According to r²SCAN+rVV10 on rev-vdW-DF2 geometries, an ordered monolayer of the phosphonic acid C8H19O3P (R-PO(OH)2 → RPO3* + H2, R = octyl) on clean NiAl(110) surface (4.33 molecules per nm², 1 per cell) (remark: this kind of calculation missed its lab check; such changes were mostly too negative) has a Φ<sub>coated</sub> − Φ<sub>uncoated</sub> of -2.19 eV.
At the r²SCAN level, an O atom (bonded to 2 In and 2 Zn; 3.96 Å from the defect) at interstitial H (charge -1; as H on metal; nearest metals Zn at 1.8 Å, Zn at 1.8 Å, Zn at 2.5 Å, Zn at 2.7 Å and In at 3.0 Å) in amorphous In-Ga-Zn oxide (In:Ga:Zn = 1:1:2) (remark: such values missed their lab check; a learned potential made the glass; usually not the lowest form at this charge) shows an electric quadrupole coupling constant C_Q of the O-17 nucleus of -2.12 MHz and an EFG asymmetry parameter η of 0.63.